Simulation summary

1. HfO2 in Pca21, no. 29, Lu_{Hf}, charge +1, spin 1, about C1 symmetry, nucleus: O with 3 Hf at 2.07 to 2.17 Å, 2.73 Å from the atom with the most spin: r2SCAN on HSE06 geometries (remark: a lower, rearranged state exists; the electron may be partly the host's own; in a test radical the isotropic part was over 25% off the all-electron value) isotropic ¹⁷O hyperfine coupling a -5.04 MHz, axial ¹⁷O hyperfine coupling b (A∥ = a + 2b) -5.31 MHz
2. alpha-quartz GeO2, nearest-neighbor Y_{Ge}–N_{O} pair, charge +1, spin 1/2, about C1 symmetry, nucleus: O with 1 Ge at 1.70 Å and 1 Y at 2.05 Å, 3.3 Å from the atom with the most spin: PBEsol on HSE06 geometries (remark: a lower, rearranged state exists) isotropic ¹⁷O hyperfine coupling a -0.72 MHz, axial ¹⁷O hyperfine coupling b (A∥ = a + 2b) -2.34 MHz, quadrupole coupling eQVzz/h of ¹⁷O -5.65 MHz, net spin on the atom (in its Voronoi cell) 0.015 electrons
3. alpha-Al2O3 in R-3c, Hf on Al's site next to interstitial H, charge +1, spin 1/2, about C1 symmetry, nucleus: O with 3 Al at 1.85 to 2.00 Å and 1 Hf at 1.99 Å, 2.33 Å from the atom with the most spin: r2SCAN on HSE06 geometries (remark: this charge is never the stable one; in a test radical the isotropic part was over 25% off the all-electron value) isotropic ¹⁷O hyperfine coupling a -5.14 MHz, axial ¹⁷O hyperfine coupling b (A∥ = a + 2b) -4.24 MHz
4. α-quartz SiO2, Os_{Si}, charge +2, spin 1, about C2 symmetry, nucleus: O with 2 Si at 1.58 to 1.63 Å, 4.1 Å from the atom with the most spin, mean of 2 alike: r2SCAN on HSE06 geometries (remark: the ground state is unsure; in a test radical the isotropic part was over 25% off the all-electron value) isotropic ¹⁷O hyperfine coupling a -1.11 MHz, axial ¹⁷O hyperfine coupling b (A∥ = a + 2b) -0.54 MHz
5. monoclinic ZrO2 in P21/c, La on Zr's site next to a vacancy of O, charge 0, spin 1/2, on the O site with 3 Zr at a mean 2.09 Å, about C1 symmetry, nucleus: O with 4 Zr at 2.15 to 2.33 Å, 2.15 Å from the atom with the most spin: DD-PBE0 on HSE06 geometries isotropic ¹⁷O hyperfine coupling a -9.37 MHz, axial ¹⁷O hyperfine coupling b (A∥ = a + 2b) -4.62 MHz, quadrupole coupling eQVzz/h of ¹⁷O 0.50 MHz, net spin on the atom (in its Voronoi cell) 0.078 electrons
6. monoclinic Ga2O3, nearest-neighbor Ga_{i}–Ca_{Ga} pair, charge +1, spin 1/2, on the Ga site with 6 O at a mean 2.00 Å, about C1 symmetry, nucleus: O with 3 Ga at 1.86 to 1.99 Å, 2.96 Å from the atom with the most spin: r2SCAN on HSE06 geometries (remark: this charge is never the stable one; in a test radical the isotropic part was over 25% off the all-electron value) isotropic ¹⁷O hyperfine coupling a -88.7 MHz, axial ¹⁷O hyperfine coupling b (A∥ = a + 2b) -13.4 MHz
7. HfZrO4 in Pc, no. 7, nearest-neighbor N_{O}–N_{O} pair, polar orthorhombic phase, Hf and Zr in alternate (001) planes, charge +3, spin 1/2, on the O site with 2 Hf and 1 Zr at a mean 2.11 Å and the O site with 2 Hf and 2 Zr at a mean 2.19 Å, about C1 symmetry, nucleus: O with 1 Hf at 2.01 Å and 2 Zr at 2.05 to 2.13 Å, 2.89 Å from the atom with the most spin: PBEsol on HSE06 geometries isotropic ¹⁷O hyperfine coupling a -6.25 MHz, axial ¹⁷O hyperfine coupling b (A∥ = a + 2b) -2.67 MHz, net spin on the atom (in its Voronoi cell) 0.017 electrons
8. tetragonal SrTiO3, Ir_{Ti}, charge 0, spin 1/2, about C1 symmetry, nucleus: O with 2 Ti at 1.88 to 2.03 Å and 2 Sr at 2.67 to 2.69 Å, 4.44 Å from the atom with the most spin: hybrid DFT (HSE06) (remark: some of the distortion may be the host's own) isotropic ¹⁷O hyperfine coupling a -0.86 MHz, axial ¹⁷O hyperfine coupling b (A∥ = a + 2b) -1.19 MHz, quadrupole coupling eQVzz/h of ¹⁷O -1.01 MHz, field-gradient asymmetry η 0.06, net spin on the atom (in its Voronoi cell) 0.007 electrons, net p spin on the atom (in its PAW sphere) 0.005 electrons
9. HfSiO4 in I41/amd, no. 141, nearest-neighbor P_{Si}–F_{O} pair, charge +1, spin 1/2, about Cs symmetry, nucleus: O with 1 P at 1.54 Å and 2 Hf at 2.26 Å, 1.54 Å from the atom with the most spin: PBEsol on HSE06 geometries (remark: this charge is never the stable one) isotropic ¹⁷O hyperfine coupling a -55.2 MHz, axial ¹⁷O hyperfine coupling b (A∥ = a + 2b) -14.1 MHz, quadrupole coupling eQVzz/h of ¹⁷O -4.89 MHz, net spin on the atom (in its Voronoi cell) 0.083 electrons